{"compound": "Cd2MnO4", "space_group": "Pbam", "method": "DFT-HSE06", "calculated energy gap [eV]": 2.5}
{"compound": "In₂Li₂SiS₆", "space_group": "Cc", "experiment": "band gap 3.61 eV", "method": "DFT-HSE06", "calculated energy gap [eV]": 3.2}
{"compound": "K₃TlTe₂O₆", "space_group": "P-3", "method": "DFT-HSE06", "calculated energy gap [eV]": 3.7}
{"compound": "Bi₂SnMg", "space_group": "I-42d", "method": "DFT-HSE06", "calculated energy gap [eV]": 0.0}
{"compound": "Zr₄FeCa₄Ge₇O₂₈", "space_group": "P1", "method": "DFT-HSE06", "calculated energy gap [eV]": 2.2}
{"compound": "barium digermanate", "space_group": "Cmce", "method": "DFT-HSE06", "calculated energy gap [eV]": 3.9}
{"compound": "antiperovskite SnCa₃O", "space_group": "Pm-3m", "method": "DFT-HSE06", "calculated energy gap [eV]": 0.4}
{"compound": "Ga11Si36C36BiN12", "space_group": "Cm", "method": "DFT-HSE06", "calculated energy gap [eV]": 1.8}